Task: estimate the HSE06 hybrid DFT result for CuHf15O32 (P1).
Answer: calculated electronic band gap 1.9 eV

Task: estimate the HSE06 hybrid DFT result for Hg5Ga2Se8 (I-4m2).
Answer: calculated electronic band gap 0.9 eV

Q: What does HSE06 hybrid DFT give for ordered CaSe0.25S0.75 (Pm-3m)?
A: The calculated electronic band gap is 3.3 eV.

Q: What does HSE06 hybrid DFT give for Na2BaSi2O6 (P21)?
A: The calculated electronic band gap is 6.1 eV.